DFT results

Cu₄Mg₂SiGeSe₄S₄ (space group Amm2) was studied in HSE06 hybrid DFT, where its cell volume per atom equals 20.8 Å³ per atom.

Sc₆Sb₃AsSe₂ (space group C2/m) was studied in HSE06 hybrid DFT, where its DOS near EF (about ±0.4 eV) equals 0.316 states/eV per atom.

Ca₄TeSF₄ (space group Cmmm) was studied in mBEEF, where its directionally averaged hole effective mass (harmonic mean) equals 0.738 mₑ and its ΔH_mix relative to Ca₂TeF₂ (I4/mmm) and Ca₂SF₂ (I4/mmm) equals 22.64 meV per atom.

Within r2SCAN+SOC, niobium incorporated on the tantalum sublattice (NbTa) in TaMoN (space group P4/nmm) (1 in 8) (remark: doubtful: it includes the strain energy of another functional's geometry) is found to have an energy of substitution of -0.08 eV.

Within r2SCAN meta-GGA, SrAgCu (space group P-6m2) is found to have an E_form of -0.14 eV/atom.

Within sX-LDA, a slab cut parallel to the (100) plane of Cs₃Rb₂I₅ (about 8 Å thick ({211} on the underlying cubic axes), with Na for the outermost Cs) is found to have a calculated lowest direct bandgap of 4.224 eV.

Within DFT (PBEsol), the (11-20) surface of rubidium nickel tribromide (space group P6₃/mmc) (14.5 Å film) (remark: not the ground state) is found to have a maximum local spin moment of 1.370 Bohr magnetons.

Within HSE03, rhombohedral holmium oxide fluoride is found to have a magnetic moment of 1.33 μB per atom.

Hf₃Ti₂In₃ (space group P6₃/mcm) was studied in r2SCAN+SOC (remark: doubtful: it includes the strain energy of another functional's geometry), where its E_form equals -0.23 eV/atom.

Within r2SCAN meta-GGA, Ir₂CuZn₃ (space group P2/m) is found to have a DOS near EF (about ±0.4 eV) of 0.239 states/eV per atom, a GH of 76.61 GPa, a polycrystalline Young's modulus (Hill) of 202.9 GPa, a Poisson's ratio (Voigt–Reuss–Hill average) of 0.324, a longitudinal wave speed cL in a polycrystal of 4.676 km s⁻¹ and a transverse wave speed cT in a polycrystalline solid of 2.387 km s⁻¹.

La3Fe2Cu2Si4 (space group Immm) was studied in HSE06 hybrid DFT, where its DOS near EF (about ±0.4 eV) equals 0.479 states/eV per atom.

Within DFT (PBEsol), the (110) surface of CrAl (space group Imma) (6.1 Å film) (remark: doubtful) is found to have a magnetic moment of 0.37 μB per atom.